Computed values

| crystal | space group | case | theory | remark | result |
|---|---|---|---|---|---|
| the gas-phase ion-pair formation e⁻ + AlO(OH) → Al(OH)⁺ + O⁻ + e⁻ | - | - | PBE0-D3(BJ)//ωB97X-D3(BJ) | not checked against measurements | 0 K thermochemical threshold energy 11.69 eV |
| NiSi2 | Fm-3m | Ti on Ni's site | DFT (r2SCAN) | the real crystal may never be dilute in its defects | Ω_rel (supercell size: 192 sites) 13.5 Å³; nearest defect atom–Si distance 2.47 angstrom; Bader charge of the Ti defect atom 1.14 e |
| reaction MoCp(CO)(NO)* → MoCp(CO)* + NO* on Mo(321) | - | - | harmonic transition-state theory on r²SCAN+rVV10//rev-vdW-DF2 | the same calculation in rev-vdW-DF2 missed its lab check on barriers; the barrier may be far too high, as the path may not begin at the reactant's lowest pose | log10(k_f/s⁻¹) at 200 °C 5.4; log10(k_f/s⁻¹) at 300 °C 6.8; log10(k_f/s⁻¹) at 400 °C 7.7; common logarithm of the rate constant of the back reaction in s⁻¹ per site, at 300 °C and unit coverages 3.3 |
| interstitial O₂ molecule in amorphous In-Ga-Zn oxide (In:Ga:Zn = 1:1:4) | - | - | DFT (r2SCAN) | a learned potential made the glass; not checked against measurements, and a related check on crystals missed | standard deviation over sites beside voids of the effective correlation energy U 0.22 eV |
| amorphous In-Ga-Zn oxide (In:Ga:Zn = 2:2:1) | - | O atom (bonded to 2 In, 1 Ga and 1 Zn; 3.95 Å from the defect) at interstitial H (charge -1; as a hydroxyl; nearest metals Zn at 2.5 Å, Ga at 2.5 Å, In at 2.8 Å, Zn at 2.8 Å and In at 3.0 Å) | HSE06 on r²SCAN geometries | such values missed their lab check; a learned potential made the glass; metals trap two of the electrons, and in HSE06 such forms are almost never as stable as charge +1 | ¹⁷O quadrupole coupling C_Q (eQV_zz/h) -2.84 MHz |
| Mo-doped polar orthorhombic (Pca2_1) HfO₂ with Mo on 12.5% of the cation sites and compensating vacancies on 6.25% of the cation sites | - | stress-free, Hf₂₆Mo₄O₆₄ SQS supercell, one configuration | DFT (LDA) | not checked against measurements; uncertain, as one strain is very soft | VRH bulk modulus 165 GPa; arithmetic mean of the Voigt and Reuss shear moduli 90 GPa |
| isolated Al adatom on free-standing graphene containing a Stone-Wales defect | - | as-landed position, N_sheet = 72 with PBC | r²SCAN+rVV10 | - | work function on the side with the atom 4.21 eV |
| m-phase ZrO₂ (P21/c) containing barium at 6.25% and molybdenum at 6.25% of all cations | - | stress-free, Zr₂₈Ba₂Mo₂O₆₄ SQS supercell, one configuration | DFT (LDA) | - | average clamped static dielectric constant 24.9; smallest eigenvalue of the static ε_r tensor at zero strain change 20.4; middle eigenvalue of the static dielectric tensor at fixed strain 25.3; highest principal static relative permittivity at constant strain 28.8 |
| surface reaction AlH(CH₃)₂Cl* + Ti(CH₃)Cl₂* → Al(CH₃)₂Cl* + TiH(CH₃)Cl₂* on the Al-terminated γ-TiAl(110) surface | - | - | harmonic transition-state theory on r²SCAN+rVV10//rev-vdW-DF2 | the same calculation in rev-vdW-DF2 missed its lab check on barriers; a bond is so stretched that an adsorbate may be little more than its pieces; the energy of spin polarization is rev-vdW-DF2's; the saddle is only one stage's, and another may be higher; the barrier may be far too high, as the path may not begin at the reactant's lowest pose; the path may not begin at the reactant's pose; DFT didn't follow the whole path; the slab's lower magnetic state isn't used | log10(k_f/s⁻¹) at 200 °C, per site at unit coverages 8.2; log10(k_f/s⁻¹) at 300 °C, per site at unit coverages 8.8; log10(k_f/s⁻¹) at 400 °C, per site at unit coverages 9.3 |
| (2×1)-reconstructed Si(100) carrying one H on every dimer atom | - | etch step (*Si)2(*SiH)SiH + H2O(g) + H2O(g) → (*Si)2SiH(OH) + *SiH2 + H2O(g) (H2O breaking the Si-Si dimer bond, with a second H2O as the proton's relay), periodic surface cell, 1.18 nm² in area | transition-state theory on rev-vdW-DF2//r²SCAN+rVV10 | r2SCAN+rVV10 missed its lab check on barriers | base-10 logarithm of the forward rate constant in s⁻¹ at 25 °C, with the adsorbed state as the initial state -7.4; base-10 logarithm of the forward rate constant in s⁻¹ at 250 °C, with the adsorbed state as the initial state 0.0; base-10 logarithm of the forward rate constant in s⁻¹ at 600 °C, with the adsorbed state as the initial state 3.8 |
| (2×2)-O/Ru(0001) (0.25 ML, hcp hollow) | - | surface Ru atom (bonded to H, O and 9 Ru; 1.1 Å below the adsorbate-free surface's top heavy atom) beside the adsorbed product of the step H2O → OH* + H* (H2O dissociates at a bond to H), θ = 0.99 nm⁻² | RPBE ΔSCF on r²SCAN+rVV10 geometries | the product may have lower forms | Ru 3d5/2 XPS peak position on a Fermi-referenced binding-energy scale calibrated with one measured line 280.04 eV; Ru 3d5/2 BE shift from the substrate signal 0.05 eV |
| amorphous oxide with a metal composition of In:Ga:Zn = 2:3:1 | - | Ga atom (bonded to 5 O at 1.85 to 2.15 Å), defect-free quenched configuration #2 | DFT (r2SCAN) | such values missed their lab check; a learned potential made the glass | ⁷¹Ga C_Q -20.0 MHz; η (EFG) 0.30 |
| amorphous InGaZnO4 of low density (4.75 g/cm³) | - | O atom (bonded to 2 Ga and 1 Zn; 3.37 Å from the defect) at an O vacancy holding one H (charge -1; as H on metal; the missing O was bonded to 3 In; nearest metals In at 2.0 Å, In at 2.2 Å, In at 2.3 Å, Ga at 3.2 Å and Zn at 3.6 Å) | DFT (r2SCAN) | not checked against measurements; a learned potential made the glass; it may ionize in a larger cell; metals trap two of the electrons, and in HSE06 such forms are almost never as stable as charge +1; without the cell's charged background, about 0.2 eV higher per unit of positive charge; with the core hole its sign may differ | initial-state O 1s binding energy relative to the average for oxygen in the defect-free film 0.20 eV; initial-state O 1s core-level shift (CLS) from the same atom's binding energy in the pristine structure -0.03 eV |
| Al₂O₃(0001) (α phase, clean surface) | - | ordered monolayer of the sulfonic acid C6H6O3S (R-SO3H → RSO3* + H*, R = phenyl, H* on a surface anion), 3.41 molecules/nm², 2 per cell | rev-vdW-DF2 | this kind of calculation missed its lab check; such changes were mostly too negative | coating-induced vacuum level shift without band bending -0.59 eV |
| gas-phase electron-impact dissociative ionization TaHCl₃ + e⁻ → Cl⁺ + TaHCl₂ + 2e⁻ | - | - | PBE0-D3(BJ)//ωB97X-D3(BJ) | not checked against measurements | 0 K thermochemical threshold energy 17.55 eV |
| otherwise clean Si(001)-2×1, with one Ge atom just under the site | - | reaction SiH2Cl* → SiHCl* + H* (decomposition of an adsorbed fragment; the group's H moves to a surface Si atom that is three or more bonds from its site, and its Si atom bonds to a surface Si atom that is two bonds from its site) at the two atoms of one dimer (Si-SiH2Cl and Si-Cl), 2.36 nm² cell | r²SCAN+rVV10 | this method missed its lab check on barriers; a bare dimer is flat rather than buckled in some state; a lower path may exist; a spin crossing wasn't calculated; its electronic state is in doubt | E_act 0.93 eV; activation energy for the back reaction 1.65 eV |
| a-SiO₂ (4.1 OH/nm²) | - | MoF6 adsorbed on a full inhibitor layer of bis(dimethylamino)dimethylsilane (bound by SiMe2(NMe2)2 + H* → SiC4H12N* + C2H7N; 2.1 per nm²), 1.45 nm² of surface per supercell | transition-state theory on r²SCAN+rVV10 | not checked against measurements; one patch of a glass that a learned potential made; the slab has a lower form; with estimated vibrations | Arrhenius parameter E_a of molecular desorption at 400 °C 0.49 eV; log₁₀ of the Arrhenius prefactor for desorption of the intact molecule, in s⁻¹, at 400 °C 15.3; lg(k_des/s⁻¹), molecular desorption, T = 250 °C 10.5; lg(k_des/s⁻¹), molecular desorption, T = 400 °C 11.6; lg(k_des/s⁻¹), molecular desorption, T = 550 °C 12.3 |
| beta-gallia | - | Cu-for-Ga substitution, lowest-energy configuration for each charge state | hybrid DFT (HSE06) | not checked against measurements | acceptor ionization energy (0/-1) 2.06 eV; rate of change with pressure of E_T − E_V for the (0/-1) level 25 meV/GPa; d[E_C − ε(0/-1)]/dP 21 meV/GPa |
| aqueous oxidation of the Si-Si bond of SiH(OH)-SiH2 in the ring SiH(OH)(SiH2)3 (a cluster model of amorphous silicon) by HO2⁻ | - | microsolvated by 3 additional H2O, c(etchant) = 1 mol/L, oxidation in multiple steps | LC-ωPBE-D3(BJ)/SMD//B3LYP-D4 | this method missed its lab check | Gibbs free energy of association of the separated reactants into the reactant complex at 25 °C -7.4 kJ/mol; ΔG‡(TS1) vs. separated reactants (Si–O formation, 25 °C) 16.3 kJ/mol; relative Gibbs energy of the intermediate adduct (25 °C, separated reactants taken as zero) -0.3 kJ/mol; relative Gibbs energy of TS2 at 25 °C (forming Si-O, breaking Si-Si and O-O, transferring H, separated reactants = 0) 18.9 kJ/mol; Gibbs free energy of the product complex relative to the separated reactants at 25 °C -563.8 kJ/mol |
| a-HfO₂ (6.7 OH/nm²) | - | MoO2Cl2 adsorbed on a full inhibitor layer of aniline (bound by aniline + OH* → C6H6N* + H2O; 4.2 per nm²), 1.19 nm² of surface per supercell | transition-state theory on r²SCAN+rVV10 | not checked against measurements; one patch of a glass that a learned potential made; with estimated vibrations | lg(k_des/s⁻¹), molecular desorption, T = 250 °C 12.8 |
| gas-phase reaction GeF4 + H2S → GeF3(SH) + HF | - | - | PBE0-D3(BJ) | not checked against measurements; the barrier from the reactants' complex may be much higher | apparent enthalpy barrier of the single step at 298 K, relative to infinitely separated reactants 70.2 kJ/mol; activation entropy ΔS‡ at 298 K and 1 bar, elementary step, referenced to the isolated reactants -136 J/(mol K) |
| SiF_ads on rhodium (111) | - | - | rev-vdW-DF2 | - | closest Si(ads)–Rh(surf) contact 2.29 angstrom; length of the F–Si bond in the adsorbed state 1.60 angstrom |
| Mo₃Al₈ | No. 12 | single Al self-diffusion hop by the vacancy mechanism, Al(4i, NN Al at 2.65 Å) → Al(4i, NN Al at 2.68 Å), jump distance 2.69 Å, fractional displacement (0.04, -0.5, -0.19), cell angle β = 101° | DFT (r2SCAN) | not checked against measurements | activation barrier for the jump 0.56 eV; energy barrier for the reverse jump 0.71 eV |
| monoclinic zirconium oxide | - | Ce-for-Zr substitution | DD-RSH-CAM | less sure for a partly filled d or f shell; the carriers may be the host's own; a charge may not be stable; not checked against measurements | (+2/0) level relative to the valence band maximum 1.23 eV; (+2/0) level's depth below the conduction band minimum 5.06 eV |
| diamond-cubic Ge | Fd-3m | interstitial H, at the measured lattice, charge +1, D3d symmetry, local vibrational mode: the highest of 2, an asymmetric Ge-H-Ge stretch | hybrid DFT (HSE06) | rough, as the stretch pulls hard on its neighbours | harmonic frequency calculated in the 64-atom host supercell with one k-point 1933 1/cm |
| Bi₆AgS₉ | No. 12 | geometry optimized at the r²SCAN level, axis convention b < a < c | LAK | without dispersion, so weakly bound layers or chains may lie too far apart | resistivity scaling figure of merit ρλ (constant-λ approximation, from orientation-averaged σ) 67.0 ×10⁻¹⁶ Ω m² |
| atomic H adsorbed on Ir(111) precovered with 21.3 B per nm² | - | 1.03 nm² cell | rev-vdW-DF2 | the surface itself rearranges; the search may have missed a lower arrangement of the layer | q_ads (Bader) -0.52 e; ΔΦ (after minus before adsorption) 0.05 eV; top harmonic vibrational frequency of the adsorbed species 2502 1/cm |
| CsCl-type NiAl(110) / Al-terminated θ-CuAl2(110) junction | - | from bottom to top, 7:4 cell coincidence, strain no more than 2.6%, close-packed rows aligned | RPBE | the same calculation in r2SCAN missed its lab check; an idealized interface; a lower structure may exist | work of adhesion between NiAl (bottom) and CuAl₂ (top) 1.85 J/m^2 |
| interstitial H₂ molecule in amorphous In-Ga-Zn oxide (In:Ga:Zn = 1:4:1) | - | - | hybrid DFT (HSE06) | a learned potential made the glass; not checked against measurements | site-to-site standard deviation of the lowest activation energy for a single H₂ hop (sites beside voids, charge 0) 0.53 eV; site-to-site standard deviation of the lowest barrier for splitting H₂ into one metal-bonded hydrogen and a hydroxyl group in a single hop (sites beside voids, charge 0) 0.32 eV |
| O-terminated TiN(111) (1 ML of O on the sites of the next N layer, with H on one third of the O atoms) | - | O atom (bonded to Ru, and to 2 Ti of the surface) of intact adsorbed RuO4, θ = 1.08 nm⁻² | PBEsol ΔSCF on r²SCAN+rVV10 geometries | its lab check passed, but had no case like this; an idealized termination; partly dissociated, with a bond stretched by over 18%; a bond of the surface opens | O 1s XPS peak position on a Fermi-referenced binding-energy scale calibrated with one measured line 530.35 eV |
| gas-phase reaction SiH3(NEt2) → SiH(NEt2) + H2 | - | - | ωB97M-V//PBE0-D3(BJ) | - | ΔH_298K for the reaction 144.8 kJ/mol; Gibbs free energy of reaction at 298 K and 1 bar 111 kJ/mol; Gibbs free energy of reaction at 500 K and 1 bar 87 kJ/mol; Gibbs free energy of reaction at 700 K and 1 bar 62 kJ/mol |
| 4H-carborundum | - | complex of the C self-interstitial and an interstitial F atom, 4H polytype, charge -2, spin 1/2, about Cs symmetry, nucleus: Si with 4 C at 1.84 to 1.89 Å, 4.39 Å from the atom with the most spin, mean of 2 alike | DD-PBE0 on HSE06 geometries | the isotropic part lacks core polarization | isotropic ²⁹Si hyperfine parameter A_iso -24.2 MHz; anisotropic part b of the silicon-29 hyperfine interaction (where A∥ = a + 2b) -2.12 MHz |